a C dangling bond (backed by three Si) near the interface of SiO2 on the polar faces of 4H-SiC (model 3), 0.9 Å into the 4H-SiC from interface 2, the C face, (000-1), of 4H-SiC against SiO2; HISS (remark: one site in one model; the same calculation in HSE06 failed its lab check); transition level above valence band of 4H-SiC (0/-1) 2.22 eV
amorphous HfO2 on amorphous In3GaZn2O8, O atom (bonded to 3 Hf at 2.04 to 2.15 Å; 4.3 Å into the amorphous HfO2 from the interface) in a stack; HSE (remark: one small model of the interface); intrinsic-atomic-orbital (IAO) charge of O (ground state) -0.78 e
gaseous WF(OH), name: fluoro(hydroxo)tungsten; r2SCAN-D4//ωB97X-D3(BJ) (remark: the singlet is spin-contaminated, so the true gap is probably about twice this; a ground state's spin is unsure); electronic energy of the singlet relative to the triplet -0.12 eV
Si(100)-(2×1) passivated with one H per dimer atom (two per dimer), etch step (*Si)2(*SiH)SiCl + Cl2(g) → (*Si)2SiCl2 + *SiHCl (Cl2 breaking the Si-Si dimer bond), in-plane supercell area: 1.18 nm2; RPBE//r2SCAN+rVV10 (remark: not checked against measurements); adsorption energy before reaction (negative if bound) 0.12 eV; reaction energy (from the separated reactants to the product) -2.26 eV
reaction BCl(OH)(g) + e⁻ → B(OH)(g) + Cl⁻(g); B2GP-PLYP-D3(BJ)//ωB97X-D3(BJ) (remark: not checked against measurements); thermochemical threshold energy at 0 K -0.35 eV
sinoite (N2OSi2), carbon incorporated on the nitrogen sublattice adjacent to carbon incorporated on the nitrogen sublattice, charge +1, spin 1/2, about C1 symmetry, nucleus: O with 2 Si at 1.61 to 1.63 Å, 2.82 Å from the atom with the most spin; PBEsol on HSE06 geometries (remark: this charge is never the stable one); isotropic ¹⁷O hyperfine coupling a -0.52 MHz; axial ¹⁷O hyperfine coupling b (A∥ = a + 2b) -6.04 MHz; quadrupole coupling eQVzz/h of ¹⁷O -4.67 MHz; net spin on the atom (in its Voronoi cell) 0.034 electrons
gallium zinc oxide (amorphous, 1 Ga per 1 Zn), O atom (bonded to 1 Ga and 2 Zn; 2.80 Å from the defect) at an O vacancy holding one H (charge +1; as H on metal; the missing O was bonded to 2 Ga and 2 Zn; nearest metals Zn at 1.6 Å, Zn at 1.9 Å, Ga at 3.1 Å, Zn at 3.1 Å and Ga at 3.2 Å); r²SCAN (remark: not checked against measurements; a learned potential made the glass; includes a lasting rearrangement of the glass; without the cell's charged background, about 0.2 eV higher per unit of positive charge; with the core hole its sign may differ); initial-state O 1s binding-energy shift (relative to its element's mean in the defect-free film) -0.41 eV; initial-state O 1s binding-energy shift (relative to the same atom without the defect) -0.19 eV
gas-phase dissociative electron attachment e⁻ + Y(SMe)3 → Y(SMe)2⁻ (rearranged) + SMe; PBE0-D3(BJ)//ωB97X-D3(BJ) (remark: not checked against measurements); thermochemical threshold energy at 0 K 2.84 eV